Relaxed structures from a DFT study of Mn at the coincidence interface of Cu(111) with Mo(110)

They can include metastable forms and reference structures, such as a clean host or a free molecule. Learned potentials proposed many of the starting structures, and made any amorphous part.

A periodic cell (Cu119MnMo64, net moment 3.7 μB), relaxed in r2SCAN with the first 36 atoms held:
184
Lattice="0 8.7579 0 -12.641 0 0 0 0.8356 21.565" pbc="T T T"
Mo -6.315 2.21 18.606
Mo -3.156 2.21 18.606
Mo -12.635 2.297 18.583
Mo -9.477 2.297 18.583
Mo -7.895 4.444 18.608
Mo -4.735 4.381 18.596
Mo -1.576 4.444 18.608
Mo -11.056 4.502 18.569
Mo -6.315 6.589 18.606
Mo -3.156 6.589 18.606
Mo -12.635 6.676 18.583
Mo -9.477 6.676 18.583
Mo -7.895 8.823 18.608
Mo -4.735 8.76 18.596
Mo -1.576 8.823 18.608
Mo -11.056 8.881 18.569
Cu -12.337 0.943 20.82
Cu -9.775 0.943 20.82
Cu -4.735 1.408 20.832
Cu -11.056 3.079 20.787
Cu -12.337 5.322 20.82
Cu -9.775 5.322 20.82
Cu -4.735 5.787 20.832
Cu -11.056 7.458 20.787
Cu -7.267 1.236 20.907
Cu -2.204 1.236 20.907
Cu -8.517 3.266 20.888
Cu -0.954 3.266 20.888
Cu -6.01 3.55 20.863
Cu -3.46 3.55 20.863
Cu -7.267 5.615 20.907
Cu -2.204 5.615 20.907
Cu -8.517 7.645 20.888
Cu -0.954 7.645 20.888
Cu -6.01 7.929 20.863
Cu -3.46 7.929 20.863
Cu -12.334 1.739 1.343
Cu -9.795 1.741 1.346
Cu -11.065 3.915 1.327
Cu -12.335 6.118 1.343
Cu -9.795 6.12 1.346
Cu -11.064 8.293 1.328
Cu -7.25 1.843 1.403
Cu -2.243 1.84 1.397
Cu -4.748 1.892 1.387
Cu -8.52 3.977 1.377
Cu -0.97 3.972 1.371
Cu -5.994 4.07 1.399
Cu -3.501 4.068 1.396
Cu -7.249 6.222 1.404
Cu -2.243 6.219 1.397
Cu -4.747 6.271 1.388
Cu -8.52 8.355 1.378
Cu -5.994 8.448 1.401
Cu -3.501 8.447 1.396
Cu -0.97 8.352 1.372
Cu -11.076 1.05 3.399
Cu -8.544 1.079 3.431
Cu -0.966 1.073 3.423
Cu -12.339 3.246 3.404
Cu -9.809 3.25 3.403
Cu -2.234 3.285 3.449
Cu -11.075 5.429 3.4
Cu -0.966 5.449 3.422
Cu -8.543 5.459 3.431
Cu -12.339 7.624 3.405
Cu -9.812 7.627 3.409
Cu -2.234 7.663 3.45
Cu -6.013 1.115 3.471
Cu -3.498 1.112 3.465
Cu -7.276 3.292 3.457
Cu -4.757 3.308 3.468
Cu -6.011 5.494 3.472
Cu -3.497 5.491 3.468
Cu -7.275 7.67 3.458
Cu -4.754 7.686 3.472
Cu -12.338 0.326 5.471
Cu -9.828 0.331 5.478
Cu -7.295 0.371 5.518
Cu -4.76 0.393 5.538
Cu -2.225 0.361 5.499
Cu -11.079 2.517 5.464
Cu -8.562 2.538 5.49
Cu -0.957 2.528 5.48
Cu -6.028 2.579 5.533
Cu -3.499 2.573 5.519
Cu -12.338 4.705 5.475
Cu -9.824 4.712 5.474
Cu -2.225 4.736 5.506
Cu -7.293 4.753 5.516
Cu -4.759 4.771 5.54
Cu -11.084 6.893 5.475
Cu -8.562 6.918 5.492
Cu -0.957 6.899 5.475
Cu -6.024 6.958 5.535
Cu -3.492 6.951 5.529
Cu -12.331 1.75 7.544
Cu -9.84 1.761 7.545
Cu -2.231 1.836 7.542
Cu -8.581 3.995 7.545
Cu -0.95 3.962 7.547
Cu -9.841 6.142 7.547
Cu -0.955 8.331 7.528
Cu -8.587 8.372 7.548
Cu -7.313 1.86 7.569
Cu -4.777 1.909 7.598
Cu -11.085 3.935 7.555
Cu -6.038 4.091 7.595
Cu -3.499 4.065 7.588
Cu -12.338 6.123 7.56
Cu -7.31 6.24 7.569
Cu -2.223 6.197 7.553
Cu -4.768 6.288 7.603
Cu -11.098 8.309 7.569
Cu -6.039 8.469 7.595
Cu -3.496 8.456 7.585
Cu -8.549 1.076 9.606
Cu -9.803 3.137 9.641
Cu -2.253 3.349 9.618
Cu -7.304 3.422 9.629
Cu -1.005 5.385 9.617
Cu -8.552 5.457 9.604
Cu -9.807 7.515 9.646
Cu -2.289 7.678 9.595
Cu -7.304 7.798 9.631
Cu -11.066 0.882 9.685
Mn -1.006 0.989 9.657
Cu -6.057 1.345 9.693
Cu -3.539 1.307 9.657
Cu -12.352 3.126 9.654
Cu -4.783 3.553 9.71
Cu -11.076 5.271 9.683
Cu -3.525 5.646 9.658
Cu -6.048 5.725 9.692
Cu -12.377 7.458 9.685
Cu -4.781 7.94 9.705
Mo -7.872 2.231 11.909
Mo -4.71 2.188 11.945
Mo -11.038 2.296 11.912
Mo -1.557 2.257 11.941
Mo -6.288 4.384 11.933
Mo -3.127 4.407 11.925
Mo -12.604 4.482 11.912
Mo -9.446 4.458 11.907
Mo -7.864 6.607 11.909
Mo -4.704 6.569 11.938
Mo -1.535 6.643 11.899
Mo -11.014 6.669 11.923
Mo -9.441 8.838 11.911
Mo -6.279 8.76 11.932
Mo -3.11 8.782 11.913
Mo -12.566 8.853 11.953
Mo -6.298 2.219 14.143
Mo -3.139 2.228 14.149
Mo -12.614 2.275 14.145
Mo -9.455 2.265 14.131
Mo -7.876 4.431 14.136
Mo -4.716 4.405 14.148
Mo -1.556 4.445 14.138
Mo -11.037 4.466 14.129
Mo -12.619 6.646 14.137
Mo -9.454 6.642 14.134
Mo -6.296 6.598 14.144
Mo -3.134 6.607 14.139
Mo -11.035 8.846 14.136
Mo -7.875 8.809 14.136
Mo -4.715 8.782 14.148
Mo -1.561 8.817 14.146
Mo -7.883 2.249 16.38
Mo -4.723 2.217 16.386
Mo -11.043 2.284 16.367
Mo -1.564 2.254 16.383
Mo -6.304 4.415 16.384
Mo -3.142 4.419 16.386
Mo -12.625 4.466 16.373
Mo -9.462 4.462 16.371
Mo -7.881 6.627 16.38
Mo -4.722 6.595 16.385
Mo -1.563 6.631 16.382
Mo -11.043 6.662 16.367
Mo -12.624 8.843 16.374
Mo -9.46 8.841 16.373
Mo -6.302 8.793 16.384
Mo -3.142 8.796 16.386

A periodic cell (Cu119MnMo64, net moment 3.7 μB), relaxed in r2SCAN with the first 36 atoms held:
184
Lattice="0 8.7579 0 -12.641 0 0 0 0.8356 21.565" pbc="T T T"
Mo -6.315 2.21 18.606
Mo -3.156 2.21 18.606
Mo -12.635 2.297 18.583
Mo -9.477 2.297 18.583
Mo -7.895 4.444 18.608
Mo -4.735 4.381 18.596
Mo -1.576 4.444 18.608
Mo -11.056 4.502 18.569
Mo -6.315 6.589 18.606
Mo -3.156 6.589 18.606
Mo -12.635 6.676 18.583
Mo -9.477 6.676 18.583
Mo -7.895 8.823 18.608
Mo -4.735 8.76 18.596
Mo -1.576 8.823 18.608
Mo -11.056 8.881 18.569
Cu -12.337 0.943 20.82
Cu -9.775 0.943 20.82
Cu -4.735 1.408 20.832
Cu -11.056 3.079 20.787
Cu -12.337 5.322 20.82
Cu -9.775 5.322 20.82
Cu -4.735 5.787 20.832
Cu -11.056 7.458 20.787
Cu -7.267 1.236 20.907
Cu -2.204 1.236 20.907
Cu -8.517 3.266 20.888
Cu -0.954 3.266 20.888
Cu -6.01 3.55 20.863
Cu -3.46 3.55 20.863
Cu -7.267 5.615 20.907
Cu -2.204 5.615 20.907
Cu -8.517 7.645 20.888
Cu -0.954 7.645 20.888
Cu -6.01 7.929 20.863
Cu -3.46 7.929 20.863
Cu -12.317 1.744 1.343
Cu -9.777 1.745 1.345
Cu -11.047 3.919 1.326
Cu -12.317 6.124 1.342
Cu -9.776 6.125 1.343
Cu -11.047 8.298 1.326
Cu -7.229 1.846 1.4
Cu -2.224 1.845 1.401
Cu -4.727 1.897 1.389
Cu -8.501 3.98 1.376
Cu -0.952 3.98 1.374
Cu -5.973 4.074 1.397
Cu -3.481 4.073 1.399
Cu -7.23 6.226 1.399
Cu -2.224 6.224 1.4
Cu -4.727 6.276 1.389
Cu -8.5 8.359 1.376
Cu -0.952 8.359 1.375
Cu -5.973 8.453 1.398
Cu -3.48 8.452 1.4
Cu -11.038 1.058 3.398
Cu -8.505 1.087 3.427
Cu -0.93 1.083 3.429
Cu -12.303 3.254 3.403
Cu -9.774 3.256 3.405
Cu -11.036 5.439 3.392
Cu -8.506 5.466 3.426
Cu -0.93 5.463 3.427
Cu -12.303 7.634 3.404
Cu -9.773 7.637 3.403
Cu -5.974 1.123 3.47
Cu -3.46 1.121 3.471
Cu -7.238 3.298 3.454
Cu -4.718 3.316 3.471
Cu -2.197 3.297 3.453
Cu -5.977 5.503 3.466
Cu -3.461 5.502 3.471
Cu -7.236 7.677 3.455
Cu -4.717 7.695 3.475
Cu -2.198 7.673 3.455
Cu -12.283 0.342 5.471
Cu -9.768 0.344 5.473
Cu -7.238 0.378 5.513
Cu -4.704 0.405 5.545
Cu -2.172 0.374 5.509
Cu -11.026 2.527 5.469
Cu -8.508 2.546 5.488
Cu -0.905 2.546 5.482
Cu -5.971 2.586 5.535
Cu -3.441 2.587 5.528
Cu -12.278 4.723 5.46
Cu -9.768 4.722 5.471
Cu -7.242 4.758 5.511
Cu -4.713 4.786 5.531
Cu -2.171 4.759 5.509
Cu -11.022 6.908 5.463
Cu -8.505 6.927 5.486
Cu -0.906 6.925 5.487
Cu -5.97 6.965 5.537
Cu -3.44 6.964 5.54
Cu -12.265 1.774 7.546
Cu -8.514 3.993 7.545
Cu -0.867 4.007 7.53
Cu -9.764 6.15 7.547
Cu -12.251 6.161 7.529
Cu -8.511 8.373 7.544
Cu -0.88 8.379 7.543
Cu -9.768 1.769 7.551
Cu -7.244 1.857 7.564
Cu -4.696 1.925 7.612
Cu -2.153 1.86 7.557
Cu -11.008 3.949 7.551
Cu -5.977 4.095 7.588
Cu -3.442 4.101 7.575
Cu -7.245 6.237 7.565
Cu -2.151 6.236 7.576
Cu -4.699 6.296 7.616
Cu -11.009 8.332 7.552
Cu -5.968 8.472 7.593
Cu -3.428 8.469 7.597
Cu -8.47 1.039 9.611
Cu -0.902 1.081 9.611
Cu -12.253 3.144 9.639
Cu -7.225 3.382 9.619
Cu -8.469 5.421 9.613
Cu -0.856 5.504 9.591
Cu -12.264 7.552 9.633
Cu -7.221 7.763 9.619
Cu -2.147 7.805 9.626
Cu -11.001 0.905 9.68
Cu -5.97 1.328 9.676
Cu -3.432 1.319 9.676
Cu -9.72 3.119 9.662
Mn -2.155 3.447 9.668
Cu -4.715 3.59 9.711
Cu -10.996 5.28 9.673
Cu -5.971 5.709 9.681
Cu -3.414 5.751 9.71
Cu -9.727 7.5 9.657
Cu -4.703 7.949 9.716
Mo -7.89 2.242 11.905
Mo -4.719 2.186 11.932
Mo -1.554 2.231 11.941
Mo -11.05 2.293 11.922
Mo -6.323 4.396 11.932
Mo -9.482 4.474 11.911
Mo -0.007 4.459 11.902
Mo -7.899 6.624 11.906
Mo -4.747 6.57 11.949
Mo -1.581 6.601 11.901
Mo -11.055 6.67 11.913
Mo -12.629 8.834 11.909
Mo -6.315 8.776 11.927
Mo -3.154 8.76 11.929
Mo -9.473 8.85 11.911
Mo -3.195 4.39 11.972
Mo -6.318 2.223 14.144
Mo -12.635 2.262 14.135
Mo -9.476 2.268 14.129
Mo -7.898 4.435 14.135
Mo -1.573 4.431 14.148
Mo -11.058 4.465 14.129
Mo -12.64 6.641 14.126
Mo -9.477 6.648 14.13
Mo -6.32 6.604 14.146
Mo -11.057 8.842 14.129
Mo -7.896 8.814 14.135
Mo -4.736 8.782 14.148
Mo -1.577 8.802 14.138
Mo -3.161 2.215 14.159
Mo -4.739 4.402 14.155
Mo -3.155 6.603 14.152
Mo -7.894 2.25 16.38
Mo -4.734 2.215 16.387
Mo -1.574 2.247 16.384
Mo -11.054 2.281 16.366
Mo -6.318 4.416 16.386
Mo -3.155 4.415 16.389
Mo -12.636 4.462 16.371
Mo -9.475 4.462 16.37
Mo -7.896 6.629 16.38
Mo -4.735 6.595 16.387
Mo -1.574 6.628 16.382
Mo -11.056 6.662 16.365
Mo -12.636 8.839 16.371
Mo -9.473 8.841 16.37
Mo -6.316 8.795 16.384
Mo -3.153 8.793 16.389

A periodic cell (Cu119MnMo64, net moment 4.2 μB), relaxed in r2SCAN with the first 36 atoms held:
184
Lattice="0 8.7579 0 -12.641 0 0 0 0.8356 21.565" pbc="T T T"
Mo -6.315 2.21 18.606
Mo -3.156 2.21 18.606
Mo -12.635 2.297 18.583
Mo -9.477 2.297 18.583
Mo -7.895 4.444 18.608
Mo -4.735 4.381 18.596
Mo -1.576 4.444 18.608
Mo -11.056 4.502 18.569
Mo -6.315 6.589 18.606
Mo -3.156 6.589 18.606
Mo -12.635 6.676 18.583
Mo -9.477 6.676 18.583
Mo -7.895 8.823 18.608
Mo -4.735 8.76 18.596
Mo -1.576 8.823 18.608
Mo -11.056 8.881 18.569
Cu -12.337 0.943 20.82
Cu -9.775 0.943 20.82
Cu -4.735 1.408 20.832
Cu -11.056 3.079 20.787
Cu -12.337 5.322 20.82
Cu -9.775 5.322 20.82
Cu -4.735 5.787 20.832
Cu -11.056 7.458 20.787
Cu -7.267 1.236 20.907
Cu -2.204 1.236 20.907
Cu -8.517 3.266 20.888
Cu -0.954 3.266 20.888
Cu -6.01 3.55 20.863
Cu -3.46 3.55 20.863
Cu -7.267 5.615 20.907
Cu -2.204 5.615 20.907
Cu -8.517 7.645 20.888
Cu -0.954 7.645 20.888
Cu -6.01 7.929 20.863
Cu -3.46 7.929 20.863
Cu -12.328 1.737 1.339
Cu -9.787 1.738 1.343
Cu -11.057 3.912 1.325
Cu -12.328 6.113 1.339
Cu -9.788 6.118 1.346
Cu -11.058 8.29 1.326
Cu -7.241 1.841 1.403
Cu -2.236 1.839 1.398
Cu -4.74 1.892 1.39
Cu -8.509 3.977 1.372
Cu -0.964 3.972 1.372
Cu -5.986 4.07 1.4
Cu -3.496 4.07 1.394
Cu -7.242 6.222 1.402
Cu -2.235 6.219 1.401
Cu -4.739 6.272 1.39
Cu -8.513 8.354 1.378
Cu -5.986 8.448 1.401
Cu -3.492 8.447 1.4
Cu -0.963 8.351 1.373
Cu -11.061 1.046 3.392
Cu -8.53 1.077 3.431
Cu -0.953 1.072 3.421
Cu -12.326 3.243 3.398
Cu -9.79 3.249 3.395
Cu -2.228 3.289 3.443
Cu -11.061 5.423 3.399
Cu -0.953 5.448 3.429
Cu -8.528 5.457 3.429
Cu -12.325 7.612 3.396
Cu -9.799 7.625 3.409
Cu -5.998 1.114 3.473
Cu -3.483 1.113 3.472
Cu -7.259 3.291 3.454
Cu -4.742 3.309 3.472
Cu -5.997 5.497 3.47
Cu -3.484 5.493 3.47
Cu -7.262 7.67 3.458
Cu -4.739 7.687 3.476
Cu -2.218 7.665 3.458
Cu -12.318 0.308 5.451
Cu -9.808 0.329 5.479
Cu -7.275 0.369 5.518
Cu -4.738 0.394 5.544
Cu -2.201 0.365 5.516
Cu -11.048 2.518 5.45
Cu -8.534 2.538 5.485
Cu -0.952 2.537 5.465
Cu -6.005 2.577 5.535
Cu -3.48 2.576 5.53
Cu -12.316 4.698 5.478
Cu -9.798 4.709 5.472
Cu -2.211 4.743 5.509
Cu -7.27 4.75 5.514
Cu -4.742 4.775 5.54
Cu -11.06 6.883 5.473
Cu -8.541 6.914 5.491
Cu -0.938 6.899 5.488
Cu -6.004 6.958 5.536
Cu -3.473 6.954 5.536
Cu -9.779 1.757 7.545
Cu -8.547 3.983 7.545
Cu -0.939 3.995 7.549
Cu -0.941 8.326 7.55
Mn -12.309 1.75 7.564
Cu -2.226 1.843 7.566
Cu -7.273 1.851 7.57
Cu -4.754 1.906 7.61
Cu -11.046 3.952 7.565
Cu -6.012 4.088 7.597
Cu -3.483 4.074 7.592
Cu -12.309 6.127 7.559
Cu -9.801 6.133 7.552
Cu -7.284 6.23 7.57
Cu -2.21 6.21 7.569
Cu -4.745 6.286 7.61
Cu -11.047 8.286 7.568
Cu -8.549 8.363 7.55
Cu -6.012 8.459 7.597
Cu -3.48 8.457 7.597
Cu -0.994 1.012 9.638
Cu -8.522 1.055 9.611
Cu -9.793 3.117 9.649
Cu -7.277 3.399 9.626
Cu -2.222 3.369 9.617
Cu -8.525 5.431 9.608
Cu -0.971 5.409 9.625
Cu -2.231 7.738 9.62
Cu -7.271 7.778 9.628
Cu -11.057 0.866 9.712
Cu -6.019 1.336 9.693
Cu -3.483 1.318 9.681
Cu -12.357 3.111 9.704
Cu -4.746 3.567 9.717
Cu -11.067 5.26 9.695
Cu -6.018 5.714 9.691
Cu -3.478 5.689 9.677
Cu -12.352 7.486 9.667
Cu -9.778 7.495 9.66
Cu -4.746 7.946 9.718
Mo -7.88 2.233 11.907
Mo -4.718 2.183 11.946
Mo -11.036 2.299 11.928
Mo -1.549 2.254 11.913
Mo -6.3 4.383 11.932
Mo -3.136 4.393 11.929
Mo -12.617 4.486 11.935
Mo -9.459 4.465 11.909
Mo -7.879 6.609 11.906
Mo -4.717 6.563 11.944
Mo -1.556 6.63 11.911
Mo -11.035 6.68 11.923
Mo -9.451 8.842 11.92
Mo -6.298 8.762 11.934
Mo -3.135 8.774 11.93
Mo -12.612 8.855 11.919
Mo -6.305 2.22 14.146
Mo -3.144 2.224 14.145
Mo -12.627 2.271 14.136
Mo -9.463 2.267 14.134
Mo -7.885 4.432 14.136
Mo -4.725 4.402 14.149
Mo -1.566 4.439 14.141
Mo -11.044 4.47 14.136
Mo -9.463 6.645 14.134
Mo -6.305 6.598 14.145
Mo -3.144 6.603 14.145
Mo -12.627 6.652 14.136
Mo -11.045 8.847 14.134
Mo -7.884 8.811 14.137
Mo -1.565 8.817 14.137
Mo -4.725 8.78 14.15
Mo -7.887 2.249 16.381
Mo -4.728 2.216 16.386
Mo -11.048 2.284 16.368
Mo -1.568 2.252 16.382
Mo -6.308 4.415 16.384
Mo -3.147 4.417 16.386
Mo -12.63 4.465 16.373
Mo -9.466 4.463 16.372
Mo -7.887 6.628 16.38
Mo -4.728 6.595 16.386
Mo -1.568 6.632 16.382
Mo -11.048 6.663 16.368
Mo -12.63 8.844 16.373
Mo -9.466 8.842 16.372
Mo -6.308 8.793 16.385
Mo -3.147 8.796 16.386

A slab (Cu119MnMo64, net moment 4.2 μB), relaxed in r2SCAN with the first 36 atoms held:
184
Lattice="0 8.7579 0 -12.641 0 0 0 0 32.21" pbc="T T F"
Mo -4.735 0.002 13.129
Mo -11.056 0.123 13.102
Mo -7.895 0.065 13.141
Mo -1.576 0.065 13.141
Mo -6.315 2.21 13.139
Mo -3.156 2.21 13.139
Mo -12.635 2.297 13.116
Mo -9.477 2.297 13.116
Mo -7.895 4.444 13.141
Mo -4.735 4.381 13.129
Mo -1.576 4.444 13.141
Mo -11.056 4.502 13.102
Mo -6.315 6.589 13.139
Mo -3.156 6.589 13.139
Mo -12.635 6.676 13.116
Mo -9.477 6.676 13.116
Cu -11.056 3.079 15.319
Cu -11.056 7.458 15.319
Cu -12.337 0.943 15.353
Cu -9.775 0.943 15.353
Cu -7.267 1.236 15.44
Cu -2.204 1.236 15.44
Cu -4.735 1.408 15.365
Cu -8.517 3.266 15.421
Cu -0.954 3.266 15.421
Cu -6.01 3.55 15.396
Cu -3.46 3.55 15.396
Cu -12.337 5.322 15.353
Cu -9.775 5.322 15.353
Cu -7.267 5.615 15.44
Cu -2.204 5.615 15.44
Cu -4.735 5.787 15.365
Cu -8.517 7.645 15.421
Cu -0.954 7.645 15.421
Cu -6.01 7.929 15.396
Cu -3.46 7.929 15.396
Mo -12.638 0.076 6.493
Mo -9.475 0.076 6.494
Mo -6.316 0.061 6.5
Mo -3.157 0.061 6.5
Mo -4.738 2.248 6.501
Mo -11.057 2.268 6.492
Mo -7.896 2.258 6.498
Mo -1.578 2.258 6.497
Mo -6.317 4.44 6.5
Mo -3.158 4.44 6.5
Mo -12.639 4.455 6.494
Mo -9.476 4.455 6.493
Mo -11.056 6.647 6.493
Mo -7.896 6.637 6.497
Mo -4.737 6.626 6.502
Mo -1.578 6.637 6.497
Mo -11.058 0.079 8.648
Mo -11.057 4.458 8.648
Mo -7.896 0.068 8.656
Mo -4.736 0.057 8.659
Mo -1.577 0.068 8.656
Mo -6.316 2.25 8.659
Mo -3.157 2.25 8.659
Mo -12.638 2.265 8.65
Mo -9.476 2.265 8.651
Mo -7.896 4.447 8.656
Mo -4.736 4.436 8.659
Mo -1.577 4.447 8.656
Mo -12.638 6.644 8.651
Mo -9.476 6.644 8.651
Mo -6.316 6.629 8.659
Mo -3.157 6.629 8.659
Mo -6.316 0.048 10.911
Mo -3.156 0.048 10.912
Mo -12.638 0.085 10.9
Mo -9.475 0.085 10.899
Mo -4.736 2.229 10.911
Mo -11.056 2.282 10.895
Mo -7.895 2.256 10.908
Mo -1.577 2.256 10.909
Mo -6.316 4.426 10.911
Mo -3.156 4.427 10.912
Mo -12.638 4.464 10.9
Mo -9.475 4.464 10.9
Mo -7.895 6.635 10.909
Mo -4.736 6.608 10.911
Mo -1.577 6.635 10.909
Mo -11.056 6.661 10.895
Cu -11.056 0.36 17.432
Cu -12.325 2.563 17.448
Cu -9.786 2.564 17.448
Cu -11.055 4.739 17.431
Cu -12.325 6.944 17.447
Cu -9.786 6.944 17.448
Cu -8.51 0.421 17.478
Cu -0.96 0.419 17.478
Cu -5.981 0.511 17.496
Cu -3.487 0.511 17.496
Cu -7.238 2.664 17.499
Cu -4.734 2.713 17.483
Cu -2.231 2.663 17.499
Cu -8.512 4.801 17.474
Cu -0.958 4.799 17.474
Cu -5.981 4.891 17.495
Cu -3.487 4.89 17.495
Cu -7.237 7.044 17.501
Cu -2.231 7.043 17.501
Cu -4.734 7.09 17.481
Cu -11.055 1.869 19.507
Cu -8.519 1.896 19.535
Cu -0.95 1.894 19.534
Cu -12.32 4.067 19.51
Cu -9.79 4.068 19.511
Cu -7.258 4.106 19.548
Cu -2.211 4.104 19.547
Cu -11.055 6.251 19.504
Cu -8.521 6.276 19.532
Cu -0.948 6.274 19.531
Cu -12.322 8.446 19.513
Cu -9.788 8.447 19.513
Cu -5.991 1.922 19.563
Cu -3.478 1.921 19.562
Cu -4.734 4.114 19.562
Cu -5.991 6.3 19.566
Cu -3.478 6.299 19.565
Cu -7.253 8.483 19.558
Cu -4.734 8.486 19.559
Cu -2.216 8.481 19.557
Cu -12.32 1.158 21.583
Cu -9.79 1.16 21.585
Cu -7.26 1.177 21.623
Cu -4.735 1.166 21.621
Cu -2.21 1.175 21.62
Cu -11.056 3.346 21.575
Cu -8.533 3.36 21.597
Cu -6.01 3.374 21.616
Cu -3.461 3.373 21.614
Cu -0.937 3.357 21.594
Cu -12.317 5.539 21.58
Cu -9.794 5.54 21.582
Cu -7.268 5.557 21.613
Cu -4.735 5.553 21.634
Cu -2.202 5.555 21.61
Cu -11.055 7.726 21.577
Cu -8.529 7.738 21.6
Cu -5.999 7.742 21.627
Cu -3.471 7.74 21.625
Cu -0.941 7.735 21.596
Cu -11.055 0.417 23.642
Cu -12.306 2.612 23.643
Cu -9.803 2.613 23.645
Cu -11.054 4.804 23.639
Cu -12.315 6.991 23.645
Cu -9.794 6.992 23.646
Cu -8.539 0.431 23.663
Cu -6.018 0.417 23.692
Cu -3.452 0.416 23.69
Cu -0.93 0.429 23.659
Cu -7.292 2.622 23.679
Mn -4.734 2.628 23.737
Cu -2.176 2.621 23.676
Cu -8.536 4.807 23.657
Cu -6.013 4.842 23.687
Cu -3.456 4.842 23.686
Cu -0.932 4.805 23.654
Cu -7.28 7.004 23.672
Cu -4.735 7.01 23.687
Cu -2.189 7.003 23.669
Cu -11.052 1.878 25.691
Cu -8.54 1.881 25.709
Cu -0.924 1.88 25.705
Cu -12.314 4.069 25.689
Cu -9.79 4.069 25.691
Cu -7.261 4.079 25.712
Cu -2.202 4.078 25.709
Cu -11.052 6.253 25.689
Cu -8.53 6.262 25.705
Cu -6.001 6.287 25.726
Cu -3.462 6.286 25.723
Cu -0.933 6.261 25.7
Cu -12.31 8.445 25.695
Cu -9.795 8.445 25.698
Cu -7.275 8.454 25.723
Cu -4.732 8.473 25.728
Cu -2.188 8.454 25.718
Cu -6.016 1.887 25.79
Cu -3.449 1.886 25.787
Cu -4.732 4.106 25.79
